GGA-PBE run on Pa3Ta [Pm-3m], (111) surface finished: surface energy = 1.50 J/m^2
r²SCAN+rVV10 run on ScAu₃O₆ [P-3m1] finished: density = 9.07 g cm⁻³, cohesive energy per atom = 4.33 eV/atom
r²SCAN+rVV10 run on InMgF₃ [Pm-3m] finished: net spin moment = 0.00 Bohr magnetons per atom
VASP (PBE, half hole) run on S-bridged Si dimer terminated by H (left) and OCH₃ (right) at a strain of +0.5% finished: left-atom Si 2p core level shift = 0.53 eV
r2SCAN meta-GGA run on ZnNi₂Si₂ [P-3m1] finished: computed energy band gap = 0.00 eV
r²SCAN+rVV10 run on Pt₄LaK [F-43m], (100) surface finished: surface energy = 1.27 J/m^2
r2SCAN meta-GGA run on Zr2Pd2P3 [R-3m] finished: density = 6.71 g cm⁻³, energy relative to the most stable decomposition products = 27 meV/atom, cohesive energy per atom = 5.33 eV/atom, electronic DOS g(E_F) = 0.75 per eV per atom
VASP (PBE) run on copper deposited at 0.02 monolayers per second on the (100) face of copper at 365 K and +2% strain finished: terrace diffusion barrier = 0.575 eV, step-descent barrier = 0.671 eV, decimal logarithm of the island density per square centimetre = 12.23, relative exposed seed area (1 ML deposited) = 19.0 %, proportion of atoms entering the seed by place exchange = 0.0 %
r²SCAN+rVV10 run on K3Cu3Sb2 [R-3m] finished: atomic volume = 27.4 Å³ per atom
learned potential, on a structure that it relaxed and DFT didn't run on ordered Hf₀.₅Zr₀.₅Ge [P2₁/m], (001) surface finished: machine-learning force field (MLFF) adsorption energy ΔE_ads of H at a geometry relaxed only with the MLFF = 0.03 eV, machine-learning force field (MLFF) adsorption energy ΔE_ads of N at a geometry relaxed only with the MLFF = -0.56 eV, E_ads(H) − E_ads(N) from an MLIP (MLIP-relaxed structure, no DFT relaxation) = 0.59 eV
r2SCAN meta-GGA run on Al₂BaGe₂ [Pnma], (100) surface finished: surface energy = 0.83 J/m^2
r²SCAN+rVV10 run on YBi2O4Cl [P4/mmm] finished: formation energy from the elements = -2.31 eV/atom